First-principles data

r²SCAN predicts that monoclinic NiSnBiSb (space group Pm) ((1,1) superlattice) has a mean nearest-neighbour (NN) separation for antimony of 2.474 angstrom and a mean nearest-neighbour (NN) separation for bismuth of 2.579 angstrom.
HSE predicts that InSn (space group P4/nmm) (4 + 4 superlattice) has a calculated energy band gap of 0.0 eV. Experimentally, InSn (phase not stated) has a band gap of 0 eV (a metal, no gap).
HSE predicts that tetragonal TaNb₃Co₂Ni₂ (space group I4mm) ((1,1) superlattice) has a N(E) within ~0.4 eV of E_F of 0.393 states/eV per atom.
r²SCAN gives tetragonal Mo₂B a N(E) within ~0.4 eV of E_F of 0.606 states/eV per atom.
MACE-MPA-0 (machine-learned potential) gives Zr4CoRh (space group P4/nmm) (2 + 2 superlattice) a ΔH_f of -0.4 eV atom⁻¹.
DFT-LDA gives cubic TaFe₄Zn (space group F4̄3m) a magnetization M of 0.8 μB per atom.
MACE-MPA-0 (machine-learned potential) gives trigonal K₆OSeS (space group P3m1) ((1,1) superlattice) a ΔH_f of -1.0 eV atom⁻¹.
GGA-PBEsol gives triclinic Sr₂Sb₂O₄BrCl (space group P1̄) ((2,2) superlattice) a m_e* of 0.90 m_0.